First-principles data

- the reaction 2 RuH2(PF3)4(g) + 3 SiHCl3(g) + H2(g) → Ru2Si3(s) + 8 PF3(g) + 9 HCl(g): ωB97M-V with measured sublimation enthalpies and rev-vdW-DF2's formation energy of the solid (remark: this method missed its lab check) enthalpy of reaction at 298 K 7.68 eV
- beta-silicon nitride, In interstitial migration, path: the lowest for long-range travel along one line, charge +1: HSE06 (remark: not checked against measurements) migration energy 0.05 eV, pressure derivative of the migration barrier, dE_m/dP 0.0 Å^3, ∂Em/∂ε_biax in the (001) plane, tensile strain positive -5 meV/%, change in migration barrier per unit tensile strain, uniaxial stress along [100] -1 meV/%
- beta-gallium(III) oxide, point defect Ta_Ga, on the 4i site with 6 O neighbours at a mean 2.00 Å: DD-RSH-CAM nearest-neighbour distance dNN of Ta (neighbour: O), charge +2 1.91 angstrom, off-center distance of the Ta dopant, charge state +2 0.04 angstrom, nearest-neighbour distance dNN of Ta (neighbour: O), charge +1 1.97 angstrom, off-center distance of the Ta dopant, charge state +1 0.02 angstrom
- the gas-phase dissociative electron attachment e⁻ + GeCl3(NEt2) → GeCl2(NEt2)⁻ + Cl: B2GP-PLYP-D3(BJ)//ωB97X-D3(BJ) (remark: not checked against measurements) thermochemical reaction threshold ΔE(0 K) 0.78 eV
- TaCl on Al-terminated Al₃Ta(110): RPBE//rev-vdW-DF2 (remark: the same calculation in rev-vdW-DF2 missed its lab check) formation energy relative to Ta(s), HCl(g) and H₂(g) -0.21 eV
- non-crystalline InGaZnO₄, O atom (neighbours Ga at 1.84 Å (which has 4 O), Ga at 1.88 Å (4 O), In at 2.29 Å (6 O), Zn at 2.39 Å (5 O); 3.27 Å from the defect) at interstitial H (charge -1; as H on metal; nearest metals Ga at 1.5 Å, Zn at 2.3 Å, Ga at 2.5 Å, Ga at 2.9 Å and Zn at 3.0 Å): LAK on r2SCAN geometries (remark: such values missed their lab check; a learned potential made the glass; the structure isn't a minimum in HSE06; usually not the lowest form at this charge; the sign means little, as η is near 1) ¹⁷O quadrupolar coupling constant C_Q -3.36 MHz, asymmetry parameter of the nuclear quadrupole interaction 0.89
- free pair of neutral strontium and barium atoms, lowest electronic state found, spin-unrestricted: scalar-relativistic r2SCAN ⟨S²⟩ value at R = 1.4 Å 6.01, ⟨S²⟩ value at R = 1.5 Å 1.00, ⟨S²⟩ value at R = 1.6 Å 1.00, ⟨S²⟩ value at R = 1.8 Å 2.10, ⟨S²⟩ value at R = 2 Å 2.01, ⟨S²⟩ value at R = 2.2 Å 2.02
- amorphous In-Zn oxide (In:Zn = 1:1), Zn atom (bonded to 4 O; 3.19 Å from the defect) at an O vacancy holding one H (charge +1; as H on metal; the missing O was bonded to 1 In and 3 Zn; nearest metals Zn at 1.7 Å, In at 2.2 Å, Zn at 2.4 Å, Zn at 2.5 Å and In at 3.3 Å): r2SCAN (remark: such values missed their lab check; a learned potential made the glass) C_Q (e²qQ/h) of ⁶⁷Zn -15.3 MHz, asymmetry parameter of the nuclear quadrupole interaction 0.60